First-principles data

orthorhombic BiTaO4
functional: HSE06+D3
net moment: 0.00 μB/atom

Bi3Ge6MoO18 in P3, #143
functional: r²SCANh
remark: the magnetic order is undecided
net moment: 0.11 μB/atom

Li3CrV2O6 in C2/m, #12
functional: r²SCAN
net moment: 0.00 μB/atom

NaZr4Te8 in R-3m, #166
functional: r²SCAN
net moment: 0.00 μB/atom

K2Ag4Se3 in C2/m, #12
functional: r²SCAN
net moment: 0.00 μB/atom

PrTeI in Pmmn
functional: HSE
remark: 4f moments left out
net moment: 0.00 μB/atom

ScPd5Ge in P4/mmm, #123
functional: r²SCAN
net moment: 0.00 μB/atom

AgGa2PSe2 in I-4m2
functional: r²SCAN+rVV10
net moment: 0.00 μB/atom

Hf4C3 in C2/c, #15
functional: r²SCAN
net moment: 0.00 μB/atom

CdTi2O5 in Cmcm, #63
functional: HSE
net moment: 0.00 μB/atom

Mg5Zn6 in Cmmm, #65
functional: r²SCAN
net moment: 0.00 μB/atom

CsAg2InS3 in P2_1/c, #14
functional: r²SCAN+rVV10
net moment: 0.00 μB/atom

Mg3CrV16O36 in P1
functional: r²SCAN+U
remark: the magnetic order is undecided
net moment: 0.00 μB/atom

Ni2Mn3O8 in C2/m, #12
functional: HSE
net moment: 0.38 μB/atom

Mg32GeSi15 in Im-3m, #229
functional: r²SCANh
net moment: 0.00 μB/atom

Fe3Co2 in R-3m, #166
functional: r²SCAN
net moment: 2.43 μB/atom

Ba2(O2)F2 in C2/m, #12
functional: HSE
net moment: 0.00 μB/atom

C14 SrMg2
functional: GGA-PBEsol
net moment: 0.00 μB/atom

Mg31Ru32PbP32 in Cm
functional: r²SCAN
net moment: 0.00 μB/atom

ZnIn2SnN4 in Pmn2_1, #31
functional: r²SCAN
net moment: 0.00 μB/atom

NaSr9Fe5Mo5O30 in C2, #5
functional: r²SCAN+U
net moment: 0.22 μB/atom

VCr in Pm-3m, #221
functional: r²SCAN
net moment: 0.35 μB/atom

MnTaO4 in I41md
functional: r²SCAN
net moment: 0.67 μB/atom

CaB2C2 in I4/mcm, #140
functional: HSE06+D3
net moment: 0.00 μB/atom